Simulation summary

crystal, symmetry, system, functional, "near-Fermi-level density of states (DOS, window half-width ≈ 0.2 eV) [states/eV per atom]"
CaScSe2(100), "P4/nmm, #129", 6.0 Å thin film, HSE06, 0.385